According to r2SCAN+rVV10, the reaction Hf(NMe2)4 → Hf(NMe2)3* + NMe2* (Hf(NMe2)4 = tetrakis(dimethylamido)hafnium) at a full inhibitor layer of 3-hexyne (bound by hexyne + H* → C6H11*; 2.7 per nm²), less one molecule per cell, on amorphous MoO3 with 4.1 OH per nm² (a model of molybdenum's native oxide) (1.46 nm² cell) (remark: not checked against measurements; a surface atom is drawn up, over an unknown barrier; from a constrained structure, not a true saddle; one patch of a glass that a learned potential made) has a transition-state energy (relative to the separated reactants) of -1.10 eV and a shift of the transition-state energy by the inhibitor (inhibited less uninhibited surface, each at its best site) of 0.16 eV.
According to rev-vdW-DF2//r2SCAN+rVV10, the reaction [C6H6N]* + SiH3(NSi2H6) → NSi2H6* + [C6H6N]SiH3* at a full inhibitor layer of aniline (bound by aniline → C6H6N* + ½ H2; 4.5 per nm²), less one molecule per cell, on TiN(100) (clean surface) (in-plane cell area 1.78 nm²) (remark: not checked against measurements; an unconfirmed saddle) has a transition-state energy (relative to the separated reactants) of 0.66 eV and an activation barrier (from the adsorbed state) of 1.68 eV.
According to RPBE//r2SCAN+rVV10, the reaction Zr(NMe2)4 → C8H23N4Zr* + H* (by C-H scission; Zr(NMe2)4 = tetrakis(dimethylamido)zirconium) on amorphous RuO2 film on Ru(0001) bearing 3.8 OH/nm² (model of the native oxide on Ru) (in-plane cell area 1.57 nm²) (remark: r2SCAN+rVV10 missed its lab check on barriers; its electronic state is in doubt; one patch of a glass that a learned potential made) has a transition-state energy (relative to the separated reactants) of 1.18 eV.
At the r2SCAN+rVV10 level, the reaction Hf(OiPr)4 → C12H27HfO4* + H* (by C-H scission; Hf(OiPr)4 = tetraisopropoxohafnium) at a full inhibitor layer of acetic acid (bound by AcOH → C2H3O2* + ½ H2; 6.7 per nm²), less one molecule per cell, on bare Cu(111) slab (in-plane cell area 1.48 nm²) (remark: not checked against measurements; the inhibitors move aside, over an unknown barrier) shows a transition-state energy (relative to the separated reactants) of -0.22 eV, an activation barrier (from the adsorbed state) of 0.69 eV, a shift of the transition-state energy by the inhibitor (inhibited less uninhibited surface, each at its best site) of 0.81 eV and a reaction energy (from the separated reactants to the adsorbed products) of -0.87 eV.
According to optB88-vdW//r2SCAN+rVV10, the reaction O-[C3H9Si]* + InCp → O-In* + [C3H9Si]C5H5 (InCp = (cyclopentadienyl)indium) at a full inhibitor layer of (dimethylamino)trimethylsilane (bound by SiMe3(NMe2) + H* → SiC3H9* + C2H7N; 2.7 per nm²) on amorphous Al2O3 with 7.2 OH per nm² (1.11 nm² cell) (remark: not checked against measurements; an unconfirmed saddle; one patch of a glass that a learned potential made; the slab has a lower form) has a transition-state energy (relative to the separated reactants) of 1.69 eV and an activation barrier (from the adsorbed state) of 2.42 eV.
According to r2SCAN+rVV10, the reaction Ru(tmm)(CO)3 → Ru(tmm)(CO)2* + CO* (Ru(tmm)(CO)3 = tricarbonyl(trimethylenemethane)ruthenium) at a full inhibitor layer of butyl(dimethylamino)dimethylsilane (bound by SiMe2(nBu)(NMe2) → SiC8H20N* + ½ H2; 1.9 per nm²), less one molecule per cell, on bare Ru(0001) (1.57 nm² cell) (remark: not checked against measurements) has a transition-state energy (relative to the separated reactants) of -3.80 eV, an activation barrier (from the adsorbed state) of 0.17 eV, a shift of the transition-state energy by the inhibitor (inhibited less uninhibited surface, each at its best site) of 0.14 eV and a reaction energy (from the separated reactants to the adsorbed products) of -3.82 eV.
At the rev-vdW-DF2//r2SCAN+rVV10 level, the reaction O-H* + Hf(OiPr)4 → O-Hf(OiPr)3* + iPrOH (Hf(OiPr)4 = tetraisopropoxohafnium) at a full inhibitor layer of aniline (bound by aniline + OH* → C6H6N* + H2O; 4.2 per nm²) on a-HfO2 (6.7 OH/nm²) (in-plane cell area 1.19 nm²) (remark: not checked against measurements; a surface atom is drawn up, over an unknown barrier; an unconfirmed saddle; one patch of a glass that a learned potential made) shows a transition-state energy (relative to the separated reactants) of 0.76 eV and a shift of the transition-state energy by the inhibitor (inhibited less uninhibited surface, each at its best site) of 2.88 eV.
According to optB88-vdW//r2SCAN+rVV10, the reaction Hf(NMe2)4 → C8H23HfN4* + H* (by C-H scission; Hf(NMe2)4 = tetrakis(dimethylamido)hafnium) at a full inhibitor layer of (3-aminopropyl)triethoxysilane (bound by APTES → SiC7H18NO2* + C2H5O*; 1.3 per nm²), less one molecule per cell, on bare W(110) slab (in-plane cell area 1.48 nm²) (remark: not checked against measurements; an unconfirmed saddle) has a transition-state energy (relative to the separated reactants) of -1.52 eV, an activation barrier (from the adsorbed state) of 0.66 eV and a shift of the transition-state energy by the inhibitor (inhibited less uninhibited surface, each at its best site) of 1.40 eV.